Calculated properties

rhombohedral NaCa₃SbO₆ (No. 167) by r2SCAN meta-GGA → shear elastic modulus 58 GPa, elastic modulus 145 GPa
orthorhombic AlB₃C₃N₂ (No. 39) by r2SCAN meta-GGA → calculated direct band gap 1.46 eV
rhombohedral InSnI₃ (No. 148) by r²SCAN+rVV10 → enthalpy of formation -0.47 eV/atom
orthorhombic BiSbO₃ (No. 74) by r2SCAN meta-GGA → crystallographic density Dx 7.02 g/cm³, atomization energy per atom 4.01 eV/atom